{"formula": "Co2Ge2IrNi", "sg": "P-4m2", "xc": "DFT (PBE)", "density of states within about 0.2 eV of the Fermi level [states/eV per atom]": 1.149, "spin polarisation near the Fermi level [%]": -72.19, "largest spin moment on one atom [μB]": 1.303}
{"formula": "ordered WSe1.5S0.5", "sg": "Cm", "xc": "rev-vdW-DF2", "volume [Å³ per atom]": 20.1}
{"formula": "F4RbY", "sg": "R-3m", "xc": "DFT (PBEsol)", "mean electron effective mass [electron masses]": 0.52}
{"formula": "GeLiPb", "sg": "P63/mmc", "xc": "DFT-LDA", "formation energy [eV per atom]": -0.09}
{"formula": "ordered Sr0.5Ca0.5TiO3", "sg": "I-42m", "xc": "optB88-vdW", "remark": "doubtful", "hole mass (harmonic mean over directions) [m_e]": 1.891}
{"formula": "BaO6PbZr2", "sg": "Pmm2", "case": "+0.8% uniaxial strain along [001]", "xc": "LAK", "remark": "doubtful", "hole mass (harmonic mean over directions) [m_e]": 1.786}
{"formula": "CCd3Ga", "sg": "Pm-3m", "xc": "DFT (PBE)", "Poisson's ratio (Hill average)": 0.407, "longitudinal speed of sound in a polycrystal [km/s]": 3.252, "transverse speed of sound in a polycrystal [km/s]": 1.287, "elastic Debye temperature [K]": 159.2}
{"formula": "O7P2Si", "sg": "P63/m", "case": "+1.5% biaxial strain in the (0001) plane", "xc": "SevenNet-0 (machine-learned potential)", "energy relative to the unstrained cell [meV/atom]": 2.208, "mean in-plane stress, positive in tension [GPa]": 1.967}
{"formula": "CoNiRuSi6", "sg": "I4mm", "xc": "DFT (PBE)", "volume [Å³ per atom]": 13.7}
{"formula": "ordered Ga0.5Al0.5Sb0.75As0.25", "sg": "C2", "xc": "PET-OMat-S (machine-learned potential)", "shear modulus (Hill average) [GPa]": 30.71, "Young's modulus (Hill average) [GPa]": 76.38, "highest zone-centre vibration of the computed cell [cm⁻¹]": 325.4, "energy relative to the Fmm2 order [meV/atom]": -0.253}
{"formula": "AuInO", "sg": "Cmme", "xc": "DFT (PBEsol)", "formation energy [eV per atom]": -0.29}
{"formula": "Co2PtSi6", "sg": "P-3m1", "xc": "WC", "density of states within about 0.2 eV of the Fermi level [states/eV per atom]": 0.240}
{"formula": "CGe3", "sg": "P3m1", "xc": "PET-OMAD-S (machine-learned potential)", "shear modulus (Hill average) [GPa]": 33.96, "Young's modulus (Hill average) [GPa]": 91.11, "elastic constant C11 [GPa]": 145.7, "elastic constant C12 [GPa]": 49.78, "elastic constant C13 [GPa]": 73.19, "elastic constant C33 [GPa]": 196.0}
{"formula": "TaSnPtS6", "sg": "P3m1", "xc": "LDA (VWN)", "density of states within about 0.2 eV of the Fermi level [states/eV per atom]": 0.239}
{"formula": "AgAu4", "sg": "C2/m", "case": "+1.5% uniaxial strain along [010]", "xc": "DFT (PBEsol)", "longest distance from Au to its first shell of neighbours [Å]": 2.930, "mean transverse strain [%]": -0.623}
{"formula": "rutile GeO2", "sg": "P42/mnm", "case": "started as Pnnm", "xc": "HSE06@PBE", "computed smallest direct gap [eV]": 3.167, "experiment": "band gap = 4.68 eV (rutile)"}
{"formula": "nickeline (NiAs)", "sg": "P63/mmc", "case": "started as P63/mmc", "xc": "DFT (PBEsol)", "remark": "doubtful: it includes the strain energy of another functional's geometry", "formation energy [eV per atom]": -0.31, "experiment": "formation enthalpy = -72 kJ/mol (hexagonal, 298 K)"}
{"formula": "C4Si2Ta3Ti3", "sg": "P3m1", "case": "-0.8% biaxial strain in the (0001) plane", "xc": "PET-OMat-S (machine-learned potential)", "energy relative to the unstrained cell [meV/atom]": 1.892, "mean in-plane stress, positive in tension [GPa]": -3.062}
{"formula": "F6MnRb3", "sg": "I4/mmm", "xc": "PBE+U", "volume [Å³ per atom]": 19.3}
{"formula": "Ga", "sg": "Im-3m", "xc": "DFT (PBE)", "remark": "doubtful", "density [g/cm³]": 6.022, "experiment": "Ga (face-centred orthorhombic, Cmce): density = 5.91 g/cm³ (293 K)"}
{"formula": "WMoN2", "sg": "P3m1", "case": "-3% biaxial strain in the (10-10) plane", "xc": "DFT (PBE)", "computed band gap [eV]": 0.00}
{"formula": "ordered Sc0.5In0.5N", "sg": "R-3m", "case": "+4.5% uniaxial strain along [1-100], other dimensions held", "xc": "HSE06+D3(BJ)", "computed band gap [eV]": 2.62}
{"formula": "Al7Au3La", "sg": "R-3c", "xc": "PBEsol+U", "density of states within about 0.4 eV of the Fermi level [states/eV per atom]": 0.207}
{"formula": "SnGeO4", "sg": "P21/c", "case": "+1.6% biaxial strain in the (001) plane", "xc": "DFT (PBEsol)", "longest distance from Ge to its first shell of neighbours [Å]": 2.006, "strain normal to the (001) plane [%]": -1.179}